1. MgRh3Zr2 [P4/mmm, #123]: HSE06 D(E) averaged from about 0.2 eV below to about 0.2 eV above EF 0.442 states/eV per atom
2. InNi5Te [P4/mmm, #123]: PBEsol calculated electronic band gap 0.00 eV
3. NaBTiO4 [I-4]: HISS (remark: doubtful) hole eff. mass (directional harmonic avg.) 3.176 mₑ
4. Ta2Nb3VC3 [P3m1]: PBEsol D(E) averaged from about 0.2 eV below to about 0.2 eV above EF 0.384 states/eV per atom, GH 101.7 GPa, Young's modulus (Voigt–Reuss–Hill average) 267.8 GPa, C11 451.5 GPa, C12 152.2 GPa, C13 128.3 GPa
5. CsHTe3 [P21, #4]: PBEsol hole eff. mass (directional harmonic avg.) 1.012 mₑ, GH 3.33 GPa, Young's modulus (Voigt–Reuss–Hill average) 8.68 GPa, Hill-averaged Poisson ratio 0.302, polycrystalline longitudinal sound velocity 1.593 km s⁻¹
6. Ca2S4Th [Cmmm, #65], -4.5% strain along the [001] axis, no transverse cell relaxation: r2SCAN+D3(BJ)-ATM minimum optical phonon frequency ω_min at the Γ point (imaginary modes negative) 62.99 cm⁻¹, orientationally averaged electronic relative permittivity εr,∞ 4.717, direction-averaged n(0) 2.172
7. AlAs2Ga2InN2 [Cm, #8]: PBEsol θD from the mean sound velocity 371.2 K
8. AlIn2N3 [P3m1, #156], at 15 GPa: r2SCAN (remark: without LO-TO splitting) top zone-centre optical mode 836 cm⁻¹